HfMn3Fe3Ge6 (hafnium manganese iron germanide) (P2, monoclinic), uniaxial [100] strain of -2% | DFT-PBEsol | a-axis lattice constant 4.868 Å | lattice parameter b 8.007 Å | c 4.982 Å | ρ_calc 9.247 g/cm³ | avg. NN distance r_NN 2.483 Å | shortest Ge–X distance (X in the first shell) 2.443 Å